First-principles data

r2SCAN+rVV10 gives Sb2SeSI2 in Pm an electrons per atom (filled shells, Sb 5s) of 1.9, a band centre from the valence band top (filled shells, Sb 5s) of -8.28 eV, an electrons per atom (filled shells, Sb 5p) of 2.4, an electrons per atom (filled shells, Se 4p) of 4.3, a band centre from the valence band top (filled shells, Se 4p) of -2.62 eV and an electrons per atom (filled shells, S 3p) of 4.5.